HfNbO4 (space group P-4m2), +2% uniaxial strain along [001], other dimensions held | PET-OMat-S (machine-learned potential) | energy relative to the unstrained cell: 3.108 meV/atom | uniaxial stress, positive in tension: 4.346 GPa